Calculated properties

HISS run on K3SmGa3B12S12I [P6_322], geometry optimized with r2SCAN (remark: 4f levels left out) finished: calculated minimum vertical gap between the valence and conduction bands = 3.89 eV; vs expt.: optical gap = 2.35 eV (diffuse reflectance)